{"compound": "Σ19 (116)[1-10] symmetric tilt grain boundary in fcc Cu", "method": "r2SCAN meta-GGA", "remark": "may include another fault beside the boundary; a lower structure may exist; may depend on the cell's size", "minimum Cu-Cu internuclear distance [angstrom]": 2.34}